{"formula": "benzene adsorbed on Ru(0001), with a quarter layer of O in hcp hollows (2×2)", "case": "coverage 0.99 × 10¹⁴ cm⁻², molecular state", "xc": "r²SCAN+rVV10", "minimum C-Ru distance between adsorbate C and surface Ru [Å]": 2.21, "largest-magnitude change in C-C bond length on adsorption (signed) [Å]": 0.049}